DFT results

Task: estimate the rigid-ion Morse (force field) result for ZrO2 (P42/nmc) (+1.5% biaxial strain in the (110) plane) (remark: doubtful).
Answer: strain energy per atom 11.19 meV atom⁻¹ and ⟨σ<sub>∥</sub>⟩ (tension positive) 10.57 GPa

Q: What does DFT (PBE) give for a nanosheet of Br<sub>3</sub>V?
A: The largest atomic spin magnetic moment is 1.822 Bohr magnetons.

Task: estimate the DFT (PBE) result for Zr2NCl (P-6m2) (+2.4% biaxial strain in the (0001) plane).
Answer: mean density of states in a window of roughly ±0.2 eV centred on E<sub>F</sub> 0.445 states/eV per atom, avg. Fermi velocity v<sub>F</sub> 3.557 10⁵ m/s, strain energy per atom 17.69 meV atom⁻¹ and ⟨σ<sub>∥</sub>⟩ (tension positive) 7.534 GPa

Q: What does GFN1-xTB (tight binding) give for a nanosheet of NbSe<sub>2</sub> (both in-plane lattice constants changed by -0.75%)?
A: The lowest zone-center optical phonon frequency (negative if imaginary) is 111.8 cm^-1.

Task: estimate the r2SCAN+rVV10 result for Li2TaNbO6 (R-3) (+1.5% uniaxial strain along [0001]).
Answer: calculated lowest direct band-gap energy E<sub>dir</sub> 3.341 eV

Task: estimate the r2SCAN meta-GGA result for a nanosheet of BrCrO (using the CrOCl cell parameters) (remark: without LO-TO splitting).
Answer: ω<sub>max</sub>(Γ) 623 cm^-1

When CaF2 (Fm-3m) is measured, the shear modulus is 42.4 GPa (fluorite, 298 K, Voigt-Reuss-Hill average), the Young's modulus is 109.6 GPa (polycrystal, 298 K, Hill average computed from single-crystal elastic constants), the C11 is 164.2 GPa (298 K, adiabatic), the C12 is 44.8 GPa (fluorite, single crystal, 298 K) and the C44 is 34.7 GPa (cubic, single crystal, 298 K).
Q: What does MACE-MPA-0 (machine-learned potential) give for CaF2 (Fm-3m)?
A: The Hill-averaged shear modulus G<sub>H</sub> is 32.64 GPa, the VRH-averaged elastic modulus E is 84.91 GPa, the elastic stiffness c11 is 139.3 GPa, the elastic stiffness c12 is 36.83 GPa and the elastic stiffness c44 is 23.95 GPa.

Q: What does DFT-LDA give for Ag<sub>2</sub>InSe<sub>4</sub>Y (I-4)?
A: The elastic stiffness c33 is 73.36 GPa, the elastic stiffness c44 is 7.63 GPa, the Hill-averaged Poisson ratio is 0.441, the aggregate compressional wave velocity V<sub>P</sub> is 3.485 km/s, the aggregate shear-wave velocity V<sub>S</sub> is 1.134 km/s and the elastic Debye temperature θ<sub>D</sub> is 127.5 K.